crystal; symmetry; system; theory; remark; result
Sc2Co17B3; R-3m; -; DFT (PBE); -; volume per atom 11 Å³ per atom
Pt4Pb7Sb; R3; -; DFT (PBEsol); -; DOS within ~0.4 eV of EF 0.495 states/eV per atom
Cd4MnO5; C2/m; -; PBE+U; -; total magnetic moment per atom 0.5 Bohr magnetons per atom
WMoSe4; P-6m2; -1.2% biaxial strain in the (0001) plane; PBE+D3(BJ); -; "directionally averaged hole effective mass (harmonic mean) 0.968 m₀; elastic strain energy 4.294 meV per atom; average of the two in-plane principal stresses (tension taken as positive) -2.853 GPa"
MoWO5; I4mm; at 9 GPa; rev-vdW-DF2+U; -; theoretical bandgap 0.0 eV
SnGeSeTe; Pmn21; +1.5% biaxial strain in the (010) plane; rev-vdW-DF2; -; "first-shell Sn bond distance (max.) 2.859 Å; relative change in the (010) interplanar spacing -0.679 %"
SnGeO4; Pnc2; +3% biaxial strain in the (001) plane, other dimensions held; r2SCAN meta-GGA; -; CBM effective mass 0.17 m₀
Ge7Si3; R3m; -; GFN1-xTB (tight binding); -; volume per atom 24 Å³ per atom
Rb2Ni3GeF12; R-3m; -; PBE+U; -; "a-axis lattice constant 7.251 Å; c-axis lattice parameter 18.35 Å"
CdZnSe2; Pmc21; on the lattice of CdZnS2; PET-MAD-S 1.6 (machine-learned potential); without LO-TO splitting; maximum zone-center phonon frequency (no LO-TO splitting) 274 cm^-1
alpha-Ti; P63/mmc; +1.5% biaxial strain in the (0001) plane; PET-MAD-S 1.6 (machine-learned potential); without LO-TO splitting; maximum zone-center phonon frequency (no LO-TO splitting) 196 cm^-1
AlB2-type TiB2; P6/mmm; at 12 GPa; DFT (PBE); -; DOS within ~0.2 eV of EF 0.125 states/eV per atom